Computed values

## gaseous Ru(allyl)2
PBE0-D3(BJ) results
remark: a ground state's spin is unsure
dipole moment: 0.29 D
HOMO energy: -5.51 eV
calculated HOMO-LUMO gap: 4.23 eV
zero-point energy: 368.6 kJ/mol
standard entropy at 298 K: 364 J/(mol K)
harmonic wavenumber of the strongest infrared band: 482 cm-1

## gaseous GaMe2(nPr), name: dimethyl(propyl)gallium
ωB97M-V without VV10//ωB97X-D3(BJ) results
dipole moment: 0.20 D

## an isolated pair of neutral Na and W atoms, lowest electronic state found, positive if the W end is positive
scalar-relativistic r²SCAN results
dipole moment (1.2 Å apart): -2.39 D
dipole moment (1.3 Å apart): -2.28 D
dipole moment (1.4 Å apart): -2.07 D
dipole moment (1.5 Å apart): -2.17 D
dipole moment (1.6 Å apart): -4.31 D
dipole moment (1.8 Å apart): -3.34 D

## gaseous Zn(NCO), name: (isocyanato)zinc
ωB97M-V without VV10//ωB97X-D3(BJ) results
dipole moment: 4.05 D

## phosphorus–tin neutral-atom pair in isolation, most stable electronic state found, plus sign indicates excess positive charge on the Sn side
scalar-relativistic r²SCAN results
dipole moment (0.6 Å apart): -0.01 D
dipole moment (0.7 Å apart): 0.90 D
dipole moment (0.8 Å apart): 1.56 D
dipole moment (0.9 Å apart): 1.16 D
dipole moment (1 Å apart): 0.80 D
dipole moment (1.1 Å apart): 0.59 D

## gaseous Ru(OAc)2
PBE0-D3(BJ) results
dipole moment: 0.13 D
HOMO energy: -6.14 eV
calculated HOMO-LUMO gap: 3.72 eV
zero-point energy: 271.8 kJ/mol
standard entropy at 298 K: 430 J/(mol K)
harmonic wavenumber of the strongest infrared band: 1534 cm-1

## gaseous Hhfac, Hhfac: hexafluoroacetylacetone (enol), hfac: hexafluoroacetylacetonate
ωB97X-D3(BJ) results
dipole moment: 0.63 D

## carbon–potassium neutral-atom pair in isolation, most stable electronic state found, plus sign indicates excess positive charge on the K side
scalar-relativistic r²SCAN results
dipole moment (0.35 Å apart): 0.61 D
dipole moment (0.4 Å apart): 0.10 D
dipole moment (0.45 Å apart): -0.74 D
dipole moment (0.5 Å apart): -1.78 D
dipole moment (0.6 Å apart): 0.44 D
dipole moment (0.7 Å apart): 0.84 D

## gaseous AgCl(PEt3)
PBE0-D3(BJ) results
dipole moment: 10.06 D
HOMO energy: -6.74 eV
calculated HOMO-LUMO gap: 6.18 eV
zero-point energy: 529.7 kJ/mol
standard entropy at 298 K: 500 J/(mol K)
harmonic wavenumber of the strongest infrared band: 3132 cm-1

## gaseous Ti(CH3)Br3
ωB97X-D3(BJ) results
dipole moment: 1.67 D

## gaseous GeMe2, name: dimethylgermanium
ωB97M-V without VV10//ωB97X-D3(BJ) results
remark: a structure keeps a stray imaginary mode
dipole moment: 0.68 D

## gaseous WCl5(py), py: pyridine
PBE0-D3(BJ) results
dipole moment: 7.51 D
HOMO energy: -6.45 eV
calculated HOMO-LUMO gap: 2.42 eV
zero-point energy: 258.6 kJ/mol
standard entropy at 298 K: 516 J/(mol K)
harmonic wavenumber of the strongest infrared band: 371 cm-1

## gaseous IrCl3(NH2), name: amidotrichloroiridium
ωB97M-V without VV10//ωB97X-D3(BJ) results
dipole moment: 3.46 D

## gaseous CoH(chd), name: (1,3-cyclohexadiene)hydridocobalt
ωB97M-V without VV10//ωB97X-D3(BJ) results
dipole moment: 3.12 D

## gaseous LuH3
PBE0-D3(BJ) results
dipole moment: 2.46 D
HOMO energy: -7.17 eV
calculated HOMO-LUMO gap: 5.11 eV
zero-point energy: 35.1 kJ/mol
standard entropy at 298 K: 252 J/(mol K)
harmonic wavenumber of the strongest infrared band: 1494 cm-1

## gaseous SiCl(OSiH3)2(OSiCl2(CH2CH2CH3))
ωB97X-D3(BJ) results
dipole moment: 1.74 D

## gaseous Ni(CO)2(NH3), name: amminedicarbonylnickel
ωB97M-V without VV10//ωB97X-D3(BJ) results
dipole moment: 5.58 D

## gaseous InMe2(NMe3), name: dimethyl(trimethylamine)indium
ωB97M-V without VV10//ωB97X-D3(BJ) results
dipole moment: 3.99 D

## gaseous Cu(nacnac)(C2Me2), C2Me2: 2-butyne, nacnac: N,N'-dimethyl-2,4-pentanediiminato
PBE0-D3(BJ) results
dipole moment: 1.31 D
HOMO energy: -4.91 eV
calculated HOMO-LUMO gap: 4.67 eV
zero-point energy: 737.8 kJ/mol
standard entropy at 298 K: 554 J/(mol K)
harmonic wavenumber of the strongest infrared band: 1550 cm-1

## gaseous Te(SH), name: (sulfanyl)tellurium
ωB97M-V without VV10//ωB97X-D3(BJ) results
dipole moment: 0.78 D

## gaseous [AlH2(vinyl)]2
PBE0-D3(BJ) results
dipole moment: 0.02 D
HOMO energy: -7.94 eV
calculated HOMO-LUMO gap: 6.76 eV
zero-point energy: 300.7 kJ/mol
standard entropy at 298 K: 399 J/(mol K)
harmonic wavenumber of the strongest infrared band: 1465 cm-1

## gaseous W(NtBu)2, name: bis(tert-butylimido)tungsten
ωB97M-V without VV10//ωB97X-D3(BJ) results
remark: spin-contaminated
dipole moment: 0.75 D

## gaseous BiH
PBE0-D3(BJ) results
remark: spin-orbit coupling is treated only roughly
dipole moment: 0.66 D
HOMO energy: -6.15 eV
calculated HOMO-LUMO gap: 3.42 eV
zero-point energy: 10.8 kJ/mol
standard entropy at 298 K: 214 J/(mol K)
harmonic wavenumber of the strongest infrared band: 1811 cm-1

## gaseous ZnMe(Me-amd), Me-amd: N,N'-dimethylacetamidinato
PBE0-D3(BJ) results
dipole moment: 2.62 D
HOMO energy: -5.71 eV
calculated HOMO-LUMO gap: 5.40 eV
zero-point energy: 435.5 kJ/mol
standard entropy at 298 K: 463 J/(mol K)
harmonic wavenumber of the strongest infrared band: 1599 cm-1

## helium–vanadium neutral-atom pair in isolation, most stable electronic state found, plus sign indicates excess positive charge on the V side
scalar-relativistic r²SCAN results
dipole moment (0.6 Å apart): 2.48 D
dipole moment (0.7 Å apart): 2.50 D
dipole moment (0.8 Å apart): 2.19 D
dipole moment (0.9 Å apart): 1.67 D
dipole moment (1 Å apart): 1.03 D
dipole moment (1.1 Å apart): 0.61 D

## gaseous TiF4(NMe3)
PBE0-D3(BJ) results
dipole moment: 5.26 D
HOMO energy: -8.53 eV
calculated HOMO-LUMO gap: 6.33 eV
zero-point energy: 350.4 kJ/mol
standard entropy at 298 K: 430 J/(mol K)
harmonic wavenumber of the strongest infrared band: 754 cm-1

## gaseous GeMe3(OtBu)
PBE0-D3(BJ) results
dipole moment: 1.26 D
HOMO energy: -7.15 eV
calculated HOMO-LUMO gap: 6.85 eV
zero-point energy: 619.5 kJ/mol
standard entropy at 298 K: 490 J/(mol K)
harmonic wavenumber of the strongest infrared band: 838 cm-1

## technetium–cadmium neutral-atom pair in isolation, most stable electronic state found, plus sign indicates excess positive charge on the Cd side
scalar-relativistic r²SCAN results
dipole moment (0.8 Å apart): -0.53 D
dipole moment (0.9 Å apart): -0.68 D
dipole moment (1 Å apart): -1.01 D
dipole moment (1.1 Å apart): -1.39 D
dipole moment (1.2 Å apart): -1.28 D
dipole moment (1.3 Å apart): -0.70 D

## gaseous Ta(NtBu)H, name: (tert-butylimido)hydridotantalum
ωB97M-V without VV10//ωB97X-D3(BJ) results
remark: a ground state's spin is unsure; spin-contaminated; lacks the spin-orbit correction
dipole moment: 1.00 D

## gaseous Co(acac)2, acac: acetylacetonato
PBE0-D3(BJ) results
dipole moment: 0.00 D
HOMO energy: -6.49 eV
calculated HOMO-LUMO gap: 5.32 eV
zero-point energy: 593.3 kJ/mol
standard entropy at 298 K: 562 J/(mol K)
harmonic wavenumber of the strongest infrared band: 1636 cm-1

## gaseous SnMe2(OH)2, name: dihydroxodimethyltin
ωB97M-V without VV10//ωB97X-D3(BJ) results
dipole moment: 1.43 D

## gaseous SnF(OH)2, name: fluorodihydroxotin
ωB97M-V without VV10//ωB97X-D3(BJ) results
dipole moment: 2.35 D